scalar-relativistic MP2 gives the Xe–Hf pair (neutral atoms, isolated) (unrestricted formalism, lowest electronic state obtained) (remark: unlike r2SCAN's) a net number of unpaired spins at a separation of 0.45 Å of 4, a net number of unpaired spins at a separation of 1.3 Å of 0.00, a net number of unpaired spins at a separation of 1.4 Å of 2, a net number of unpaired spins at a separation of 1.5 Å of 2 and a net number of unpaired spins at a separation of 1.6 Å of 2.
LAK on r2SCAN geometries predicts that a 3C-SiC crystal (F-43m) with 3.0×10²¹ nitrogen atoms per cubic centimeter incorporated on 6.25% of its silicon sites (without spin-orbit coupling, r2SCAN cell size and shape kept as before doping, periodically spaced neutral dopants, local point group 3m) (remark: not checked against measurements) has a shift upon doping of the lowest component of the split minority-spin CBM of -0.066 eV, a minority-spin spectral weight of the lowest CBM sublevel of 18 %, a ΔE on doping, 2nd-lowest split CBM level (minority spin) of 0.303 eV, a spectral weight of the second-lowest-energy component of the split conduction band minimum in the minority-spin channel of 64 %, a shift on doping of the third-lowest level into which the conduction band edge splits (minority spin) of 0.490 eV and a spectral weight of the third-lowest level into which the conduction band edge splits (minority spin) of 7 %.
r2SCAN predicts that interstitial W diffusion in zirconium nitride (ZrN) (Fm3̄m) has a net atomic charge of W from Bader analysis, lowest-energy state of 0.44 e, a magnetic moment of the tungsten atom in the minimum-energy configuration of 0.0 Bohr magnetons, a relaxation volume in the lowest-energy state of 26.3 Å^3, a closest W-N contact in the lowest-energy structure of 2.02 Å and a closest W-Zr contact in the lowest-energy structure of 2.28 Å.
harmonic transition-state theory on rev-vdW-DF2 gives the reaction CH3C(CH2)N* + O* → CH3C(CH)N* + OH* on W(110) (remark: this method missed its lab check on barriers) a log10 of the forward reaction rate per site in s⁻¹ at unit coverages and 200 °C of 0.6, a log10 of the forward reaction rate per site in s⁻¹ at unit coverages and 300 °C of 2.8, a log10 of the forward reaction rate per site in s⁻¹ at unit coverages and 400 °C of 4.4 and a 300 °C reverse rate constant per site at unit coverages, log10(k/s⁻¹) of 9.1.
HSE06 on r2SCAN geometries predicts that an H atom (neighbours Ga at 1.71 Å (which has 3 O), Zn at 1.85 Å (4 O), In at 2.23 Å (5 O); nearest O at 2.51 and 2.59 Å) at an O vacancy holding two H (charge +2; as one H on metal and a hydroxyl; the missing O was bonded to 1 In, 1 Ga and 1 Zn; nearest metals Ga at 1.8 Å, Zn at 2.1 Å, In at 2.1 Å, Ga at 3.0 Å and Zn at 3.6 Å) in a-InGaZnO (In:Ga:Zn = 2:1:1) (remark: such values missed their lab check, which had only other elements; a learned potential made the glass; includes a lasting rearrangement of the glass; the sign means little, as η is near 1) has a ²H quadrupole coupling constant C_Q of 0.040 MHz and an electric field gradient asymmetry parameter of 0.98.
r2SCAN+rVV10 gives the reaction Ge (second layer) + Si (top layer) → Ge (top layer) + Si (second layer) (direct exchange between the top two layers; the two bonded atoms swap places directly, with no adatom or vacancy to help) on clean Si(001)-2×1, strained by −3.0% in its plane (2.22 nm² cell) (remark: not checked against measurements; a bare dimer is flat rather than buckled in some state) a forward reaction barrier, E_a,fwd of 1.42 eV, a reverse reaction barrier of 1.79 eV and an energetic span δE, max(E_j − E_i) with state j after state i of 1.42 eV.
r2SCAN predicts that an O vacancy with added H near the interface of amorphous HfO2 on amorphous In3GaZn2O8 (6.4 Å into the amorphous In3GaZn2O8 from interface 1) (remark: one site in one model; shallow levels aren't counted; the passivant doesn't stay bonded at the defect; a nearby site is lower; a lower state of another sort isn't counted) has a q for E_VBM ≤ E_F ≤ E_CBM in a-In₃GaZn₂O₈ of 3 e.
DD-PBE0 on HSE06 geometries gives a V(Ga) center in zinc-blende gallium phosphide (F4̄3m) (charge -2, spin 1/2, about C3v symmetry, nucleus: P with 4 Ga at 2.36 to 2.39 Å, 3.83 Å from the atom with the most spin, mean of 3 alike) a net unpaired spin inside the atomic Voronoi polyhedron of 0.042 electrons.